GeSSe (space group No. 156) by PBE+D3(BJ) => ρ 4.878 g/cm3, average nearest-neighbor distance 2.490 Å, lattice parameter a 3.501 Å, c 17.67 Å, ⟨dNN⟩ (Ge site, 6-fold coordination) 2.495 Å; vs expt.: GeSSe (α): density 4 g/cm³
KNa₂SbBr₆ (space group No. 83) by GGA-PBE => ρ 3.006 g/cm3, average nearest-neighbor distance 2.944 Å, lattice parameter a 8.086 Å, c 5.799 Å, average distance from the Br site to its first coordination shell 2.844 Å
TaVS5 (space group I4mm) by r²SCAN => ρ 2.958 g/cm3, average nearest-neighbor distance 2.227 Å, lattice parameter a 6.297 Å, c 11.11 Å, ⟨dNN⟩ (V site, 5-fold coordination) 2.231 Å
RhCoPd₂ (space group No. 12) by GGA-PBEsol => ρ 11.53 g/cm3, average nearest-neighbor distance 2.647 Å, lattice parameter a 8.881 Å, lattice constant b 2.676 Å, c 4.618 Å, lattice parameter β (conventional cell) 100.4 degrees
nickel monotelluride (space group No. 63) by GGA-PBEsol => ρ 8.742 g/cm3, average nearest-neighbor distance 2.612 Å, lattice parameter a 3.969 Å, lattice constant b 6.883 Å, c 5.182 Å, ⟨dNN⟩ (Ni site, 8-fold coordination) 2.623 Å; vs expt.: NiTe (NiAs type, P63/mmc): density 8.37 g/cm³ (powder, X-ray density)
AlGa₇PAs₇ (space group No. 8) by GGA-PBE => ρ 4.762 g/cm3, average nearest-neighbor distance 2.460 Å, lattice parameter a 27.45 Å, lattice constant b 4.030 Å, c 6.976 Å, lattice parameter β (conventional cell) 104.7 degrees
Sr₂ZrTiO₆ (space group No. 87) by GGA-PBE => ρ 5.161 g/cm3, average nearest-neighbor distance 2.125 Å, lattice parameter a 5.688 Å, c 8.162 Å, minimum Ti–neighbor distance d_min 1.982 Å
GaBNP (space group No. 156) by GGA-PBEsol => ρ 4.452 g/cm3, average nearest-neighbor distance 1.773 Å, lattice parameter a 3.179 Å, c 5.350 Å, ⟨dNN⟩ (Ga site, 3-fold coordination) 1.963 Å
IrCu₃ (space group No. 25) by GGA-PBEsol (remark: doubtful) => ρ 13.06 g/cm3
NaLiTe (space group No. 129) by GGA-PBE => ρ 3.443 g/cm3, average nearest-neighbor distance 2.931 Å, lattice parameter a 4.542 Å, c 7.366 Å, ⟨dNN⟩ (Li site, 4-fold coordination) 2.812 Å
Pb₄HgSnTe₆ (space group No. 164) by GGA-PBE => ρ 7.816 g/cm3, average nearest-neighbor distance 3.211 Å, lattice parameter a 4.582 Å, c 22.36 Å, ⟨dNN⟩ (Hg site, 6-fold coordination) 3.140 Å
GeSi₄C₅ (space group No. 119) by GGA-PBE => ρ 3.761 g/cm3, average nearest-neighbor distance 1.907 Å, lattice parameter a 3.129 Å, c 22.11 Å, ⟨dNN⟩ (Ge site, 4-fold coordination) 1.969 Å
Fe₆AlPN₂ (space group No. 121) by GGA-PBE => ρ 6.857 g/cm3, average nearest-neighbor distance 1.989 Å, lattice parameter a 5.146 Å, c 7.700 Å, ⟨dNN⟩ (P site, 8-fold coordination) 2.388 Å
magnesium hafnate (space group No. 64) by GGA-PBE => ρ 6.723 g/cm3, average nearest-neighbor distance 2.079 Å, lattice parameter a 10.27 Å, lattice constant b 9.339 Å, c 5.169 Å, ⟨dNN⟩ (Hf site, 4-fold coordination) 2.095 Å
Fe₃Mn (space group No. 123) by GGA-PBEsol => ρ 8.613 g/cm3, average nearest-neighbor distance 2.406 Å, lattice parameter a 3.943 Å, c 2.759 Å, ⟨dNN⟩ (Mn site, 8-fold coordination) 2.406 Å
Ga3AlSb4 (space group Pmm2) by GGA-PBEsol => ρ 5.218 g/cm3, average nearest-neighbor distance 2.650 Å, lattice parameter a 4.341 Å, lattice constant b 8.682 Å, c 6.108 Å, ⟨dNN⟩ (Sb site, 4-fold coordination) 2.654 Å